When TS1 for Sn–O cleavage by HF in the SnO2 cluster model Sn(OH)F2-OSn(OH)3 in aqueous solution (3 further explicit waters, etchant at 1 mol/L, a path on which the metal first binds the new group; at this point: Sn-F forms) is calculated with B3LYP-D4/C-PCM, the Sn-O bond distance (bond to the leaving group) is 2.057 Å, the magnitude of the imaginary wavenumber is 59 cm-1, the d(Sn–F) of the forming bond is 3.473 Å and the angle θ between the incipient bond and the bond to the leaving group (LG) is 67 °. When the reaction Hf(OCH3)2* + F* + Si(CH3)3(OCH3)(g) → Hf(OCH3)3* + SiF(CH3)3(g) at a top Hf atom (originally bonded to 6 F) on amorphous HfF4 (1.39 nm² cell) is calculated with r²SCAN+rVV10 (remark: not checked against measurements; one site of one small amorphous model), the ΔE_rxn for the ligand-uptake step is -0.24 eV. We ran RPBE on r²SCAN+rVV10 geometries on a shorted capacitor of polar (Pca21) Hf0.5Zr0.5O2 (001) between N-ended MoN(0001) electrodes (8 cation planes thick, ordered alloy, NiAs-type MoN strained to fit the film, abrupt single-domain model, polarization counted from cubic fluorite) (remark: the same calculation in r2SCAN+rVV10 missed its lab check; the electrode is strained by up to 8.1%; an electrode reconstructed; includes any change in the interface's bonding) and found that its switching-induced shift of the electron injection barrier (P away from minus toward the electrode) is -0.69 eV. We ran RPBE on r²SCAN geometries on vacancy-assisted diffusion of substitutional manganese on nitrogen sites in TaTiN2 [I41/amd, tetragonal] (an ordered alloy) (remark: not checked against measurements; a lower path may be missing; activation energies built on it missed their lab check) and found that its activation energy for migration in three dimensions is 1.77 eV and its E_saddle,max (solute hops) − E_min (solute–vacancy pair) is 0.96 eV. When the band of the Si-O stretch of OH bonded to Si (one mode per cell) at the reacting site after the step O-H* + Ir(EtCp)(cod) → O-Ir(cod)* + EtCpH (cod = 1,5-cyclooctadiene) on hydroxylated α-cristobalite SiO2(101) (single silanols, 4.9 OH/nm²) (1.6 nm² cell) is calculated with DFT (PBEsol) (remark: not checked against measurements; another conformer than in r2SCAN+rVV10; the product may have lower forms; rough, from few k-points), the IR intensity per cell summed over both in-plane directions is 250 km/mol. When SiCl3F* dissociation to SiCl2F* + Cl* on the Ti5Si3(0001) surface exposing both Si and Ti is calculated with r²SCAN+rVV10//rev-vdW-DF2 (remark: the same calculation in rev-vdW-DF2 missed its lab check; run without spin, with rev-vdW-DF2's change with spin added; the program warned about an electronic state; the barrier may be too low, as DFT didn't follow the whole path), the forward barrier Ea,fwd, referenced to the adsorbed reactant is 0.02 eV and the transition-state level on the energy profile, with the gas-phase reactant as zero is -2.37 eV. We ran hybrid DFT (HSE06) on substitutional P on the Cl site in freestanding BiOCl monolayer (remark: one charge is never the lowest in HSE06 (negative U); such values missed their lab check) and found that its trap level Et − Ev (−/2−) is 2.42 eV, its trap depth Ec − Et (−/2−) is 1.35 eV and its absolute (-1/-2) transition level (vacuum level = 0) is -5.76 eV. We ran DD-r²SCAN on the Zn_Ga–Fe_Ga pair in hexagonal gallium nitride (net spin 4 μB at charge 0 and 5 μB at charge -1, in a metastable form at charge 0) (remark: from an extrapolated curve; such barriers missed their lab check, and real ones can be far lower) and found that its classical hole trapping barrier from configuration-coordinate potential energy curves, defect charge -1 before capture is 0.22 eV. We ran G0W0@ωB97X-D3(BJ)//ωB97X-D3(BJ) on gaseous SnMe3(GeH3) (name: (germyl)trimethyltin) and found that its BE of occupied level 1 (levels counted from the highest, degeneracies grouped) is 9.4 eV. We ran r²SCAN ΔSCF on the Sc_Hf–N_O pair in ordered Hf0.5Zr0.5O2 [Pc, monoclinic] (polar orthorhombic phase, Hf and Zr in alternate (001) planes, charge 0, on the O site with 2 Hf at 2.04 to 2.13 Å and 1 Zr at 2.17 Å, atom: Sc with 6 O at 2.02 to 2.26 Å and 1 N at 2.21 Å, part of the defect) (remark: such values missed their lab check, which had only other elements) and found that its ΔEB(Sc 2p) relative to Sc_Hf (q = -1) is -0.41 eV, its initial-state contribution to the Sc 2p core-level shift relative to substitutional Sc on the Hf site in charge state -1 is -0.34 eV and its final-state contribution to the Sc 2p core-level shift relative to Sc on the Hf site in charge state -1 is -0.07 eV. We ran LAK on r²SCAN geometries on a hydroxyl's O at interstitial H (charge -1; with two electrons trapped on metals) in amorphous indium zinc oxide with an atomic In:Zn ratio of 1:5 (remark: such values missed their lab check; a learned potential made the glass; most sites may ionize in a larger cell; some sites include a lasting rearrangement of the glass; most sites are probably less stable than at charge +1) and found that its average magnitude of C_Q = e²qQ/h for ¹⁷O across 24 sites is 5.21 MHz, its min abs(C_Q) of ¹⁷O over 24 sites is 3.31 MHz, its highest absolute value of C_Q(¹⁷O) across 24 sites is 7.35 MHz, its standard deviation (1σ) of the magnitude of the ¹⁷O quadrupolar coupling constant C_Q over 24 sites is 1.12 MHz, its ¹⁷O NMR quadrupolar coupling magnitude abs(C_Q), averaged over the 8 sites with 1 O–In and 2 O–Zn bonds each is 4.77 MHz and its mean abs(C_Q) of ¹⁷O over 3 sites coordinated by 2 Zn is 5.62 MHz. When gaseous Ni(CO)3(N2) (name: tricarbonyl(dinitrogen)nickel) is calculated with G0W0@ωB97X-D3(BJ)//ωB97X-D3(BJ) (remark: not checked against measurements), the BE of occupied level 1 (levels counted from the highest, degeneracies grouped) is 8.2 eV, the BE of occupied level 2 (levels counted from the highest, degeneracies grouped) is 8.2 eV, the BE of occupied level 3 (levels counted from the highest, degeneracies grouped) is 9.1 eV, the BE of occupied level 4 (levels counted from the highest, degeneracies grouped) is 14.8 eV, the BE of occupied level 5 (levels counted from the highest, degeneracies grouped) is 15.8 eV and the BE of occupied level 6 (levels counted from the highest, degeneracies grouped) is 16.1 eV. When the recoil ejection of Cl from the surface of surface obtained by adding 16.7 Cl atoms per nm² to bare Cu(110) (kick along the outward normal to the Cl atom, which has 2 Cl-Cu bonds to the surface and lies 2.61 Å below the highest atom, 0.72 nm² cell at 0 K) is calculated with r²SCAN+rVV10 on r²SCAN geometries (remark: the same calculation in r2SCAN missed its lab check on differences between elements' cohesive energies), the ΔE for removal of neutral Cl to infinity (all atoms frozen) is 4.66 eV. When cleavage on the (100) plane of vanadium (V) [Im-3m, cubic] (cut between atomic planes 1.49 Å apart) is calculated with PBEsol on rescaled r²SCAN geometries (remark: not checked against measurements; may be of another magnetic state), the relaxed work of separation W_sep in the 1×1 surface cell (both surfaces combined) is 5.41 J/m², the unrelaxed work of separation (both surfaces combined) is 5.83 J/m² and the critical stress σc for rigid cleavage, estimated at the r²SCAN peak-stress opening is 32.5 GPa. We ran hybrid DFT (HSE06) on the V_Al–Zn_Al pair in sapphire (alumina) (charge -1, spin 3/2, about C1 symmetry, nucleus: O with 4 Al at 1.86 to 2.07 Å, 2.28 Å from the atom with the most spin) (remark: the ground state is unsure) and found that its smallest-magnitude principal value of the ¹⁷O hyperfine tensor is -3.04 MHz, its ¹⁷O principal hyperfine coupling constant (middle by magnitude) is -3.10 MHz, its ¹⁷O HFC principal value Aii (greatest in magnitude) is -27.7 MHz and its A_iso^core(¹⁷O) is 6.70 MHz. We ran r²SCAN-D4/SMD//B3LYP-D4 with no outer waters on the complexation equilibrium [Ge(H2O)4]²⁺ + H2PO4⁻ ⇌ [Ge(H2PO4)(H2O)3]⁺ + H2O in water (ligand, in any protonation state: phosphate) (remark: the same calculation in ωB97M-V/SMD missed its lab check; the method's mean absolute error on like measurements is 10.1 log units) and found that its log K for binding at 25 °C is 13.3. We ran HSE06 ΔSCF on r²SCAN+rVV10 geometries on a surface Zn atom (bonded to O and 2 F, and to N of the adsorbate; 0.2 Å below the adsorbate-free surface's top heavy atom) beside intact adsorbed pyridine on fluorinated hexagonal (wurtzite) ZnO(10-10) with a surface F density of 11.9 nm⁻² (coverage 0.75 per nm²) (remark: its lab check passed, but had no case like this; the surface is metastable, as it has a lower form; its calibration, in a metal, may not carry over; a bond of the surface opens) and found that its Zn 2p3/2 binding energy (referenced to the vacuum level of the adsorbate-free surface, calibrated to one measured line) is 1028.56 eV. When In_i point defect near the interface of a-Al2O3 on a-InGaZn4O7 (1.6 Å into the amorphous InGaZn4O7 from interface 2, bonded to 5 O at charge +3, bonded to 4 O + 1 Zn at charge +1) is calculated with HISS (remark: one site in one model; shallow levels aren't counted; includes a wider rearrangement of the stack; the defect moves or rebonds away from this site; its depth differs with its charge), the equilibrium charge state for EF = E_VBM of a-InGaZn4O7 is 3 e and the stable charge state at the CBM of amorphous InGaZn4O7 is 1 e. We ran DFT (PBEsol) on trinickel aluminide (Ni3Al) [Pm-3m, cubic] (L12 structure, in shear on (111) along [1-10], other stresses relaxed) and found that its initial shear modulus is 67 GPa. When the reaction 1/2 N2(g) → N(surface) on clean Mo(211) surface after uptake of 8.3 N atoms/nm² (0.97 nm² cell) is calculated with rev-vdW-DF2//r²SCAN+rVV10 (remark: r2SCAN+rVV10 missed its lab check; a rebuilt layer, which a real surface needn't reach; r2SCAN+rVV10's magnetism here may be an artefact), the average reaction energy from zero to this coverage is -1.59 eV and the mean energy of reaction for raising the coverage from 6.2 per nm² to this value is -1.60 eV. When the band of the Mo-O stretch of O bonded to Mo (the higher in wavenumber of 2 such; one mode per cell) at the reacting site after the step O-H* + O-MoO2Cl* → (O)2MoO2* + HCl (earlier: MoO2Cl2 binds at O-H and loses Cl as HCl) on amorphous InGaZnO4 with 6.9 OH/nm² (1.2 nm² cell) is calculated with DFT (PBEsol) (remark: such values missed their lab check in r2SCAN+rVV10; one small patch, and a learned potential made the glass; the product may have lower forms), the ν̃_harm is 992 cm-1. We ran DFT (LDA) on wurtzite AlN with Sr on 12.5% of the cation sites and Zr on 12.5% of the cation sites (stress-free, one quasi-random Al36Sr6Zr6N48 cell, uniform polarization reversal through the layered hexagonal structure) (remark: the same calculation in r2SCAN+rVV10 missed its lab check; real films switch at far lower fields) and found that its intrinsic coercive field from max. dE/dP along the path, forward switching is 26.2 MV/cm and its backward-switching intrinsic Ec, from the steepest gradient of the energy–polarization path is 29.4 MV/cm. We ran HSE06-D3(BJ) on r²SCAN+rVV10 geometries on one P atom on free-standing pristine monolayer 1H-WS2 (remark: r2SCAN+rVV10 missed the one such barrier measured; partly strain, at r2SCAN+rVV10's lattice constant) and found that its E(TS) − E(sheet) − E(free atom) for passage through the sheet is 2.75 eV. When zinc blende GaN co-doped with 8.33% Zn and 8.33% Ge on the cation sites (stress-free, one quasi-random Ga40Zn4Ge4N48 cell) is calculated with DFT (r2SCAN) (remark: not checked against measurements), the E − Ewz is -6.9 meV per formula unit.